First-principles data

When a free-standing (100) film of 6 cation layers cut from antipolar orthorhombic (Pbca) ZrO2 (indexed on a 10.1 × 5.3 × 5.1 Å cell, with 1 HCl taken up on each face per 27 Å² cell) is calculated with r2SCAN+rVV10 (remark: not checked against measurements; sensitive to the arrangement of H; the k-mesh can miss a band edge), the ionisation energy (mean of both faces) is 7.80 eV, the electron affinity (mean of both faces) is 4.03 eV and the calculated band gap (counting any surface states) is 3.78 eV.
We ran rev-vdW-DF2 on Ta(NMe2)5 adsorbed on bare Ir(111) (non-dissociative adsorption, θ = 0.98 nm⁻²) (remark: the same calculation in r2SCAN+rVV10 missed its lab check; partly dissociated, with a bond stretched by over 18%) and found that its adsorption energy (negative if bound) is -1.45 eV.